With DFT (PBEsol), we obtain for MgZnSe2 in Cm a mh* (harmonic average over directions) of 0.349 m_0, an isotropic shear modulus μ (Hill approximation) of 20.11 GPa, an E_VRH of 53.82 GPa, a maximum phonon frequency at Γ (simulation cell) of 298.6 cm⁻¹, a νH of 0.338 and an aggregate compressional wave velocity VP of 4.399 km/s. With DFT (PBEsol), we obtain for SbTaO4 in I41/a a mh* (harmonic average over directions) of 1.025 m_0. Calculations on BaCsH6Ir in F-43m, no. 216 with DFT-LDA (remark: doubtful) yield a mh* (harmonic average over directions) of 7.535 m_0. Calculations on CdPb3Sn2Se4Te2 in C2 with HSE12s yield a mh* (harmonic average over directions) of 0.135 m_0. With DFT (PBEsol), we obtain for Hg2MgS4Sn in I-42m, no. 121 a mh* (harmonic average over directions) of 0.686 m_0. With OFR2, we obtain for CsH6RbSi in F-43m, no. 216 a mh* (harmonic average over directions) of 1.654 m_0 and a mixing enthalpy with respect to Fm-3m Cs2SiH6 and Fm-3m Rb2SiH6 of 4.980 meV per atom. Calculations on SrZnO2 in Cmcm with DFT (PBEsol) (remark: doubtful) yield a mh* (harmonic average over directions) of 1.085 m_0. Calculations on Al2As7Ga2In3 in R3m, no. 160 with r2SCAN meta-GGA yield a mh* (harmonic average over directions) of 0.122 m_0. With DFT (PBEsol), we obtain for Al3As3InSb in P3m1, no. 156 a mh* (harmonic average over directions) of 0.179 m_0, an isotropic shear modulus μ (Hill approximation) of 31.48 GPa, an E_VRH of 80.74 GPa, a second-order elastic constant C11 of 107.1 GPa and a second-order elastic constant C12 of 42.89 GPa. With rVV10, we obtain for AgCaClTe in R-3m, no. 166 a mh* (harmonic average over directions) of 0.513 m_0, an isotropic shear modulus μ (Hill approximation) of 14.54 GPa, an E_VRH of 39.30 GPa, a second-order elastic constant C11 of 62.59 GPa and a second-order elastic constant C12 of 35.95 GPa. Calculations on AuRbSe in Cmcm, no. 63 with DFT-LDA yield a mh* (harmonic average over directions) of 0.675 m_0. With DFT (PBEsol), we obtain for BaSSeSn in Pmm2, no. 25 a mh* (harmonic average over directions) of 0.146 m_0. With r2SCAN meta-GGA, we obtain for AlAuS2 in I-42d, no. 122 a mh* (harmonic average over directions) of 0.765 m_0. With optB88-vdW, we obtain for Sc2Al3N5 in Imm2 (remark: doubtful) a mh* (harmonic average over directions) of 4.617 m_0. Calculations on MnGa2S2Se2 in P1 with DFT (PBEsol) yield a mh* (harmonic average over directions) of 0.424 m_0, an isotropic shear modulus μ (Hill approximation) of 21.45 GPa, an E_VRH of 54.53 GPa, a maximum site-projected spin moment of 4.102 Bohr magnetons, a νH of 0.271 and an aggregate compressional wave velocity VP of 3.948 km/s. Calculations on B2BaMgS6Sr in Cm, no. 8 with TASK (remark: doubtful) yield a mh* (harmonic average over directions) of 0.744 m_0.